Computed values

| compound | system | functional | remark | electric quadrupole interaction constant C_Q(⁶⁷Zn) [MHz] |
|---|---|---|---|---|
| amorphous InGaZnO4 | Zn atom (bonded to 4 O; 3.96 Å from the defect) at an O vacancy (charge 0; the missing O was bonded to 1 In, 1 Ga and 1 Zn; nearest metals Ga at 1.7 Å, Zn at 1.8 Å, In at 2.4 Å, Zn at 3.2 Å and In at 3.4 Å) | HSE06 on r2SCAN geometries | such values missed their lab check; a learned potential made the glass | -23.4 |